Computed values

1. diffusion of O atoms along the Σ5 (310) symmetric tilt grain boundary ([001] tilt axis) in bcc Nb: GGA-PBEsol (remark: the same calculation in r2SCAN missed its lab check) segregation energy from its most stable site in bulk Nb (negative if bound) -0.21 eV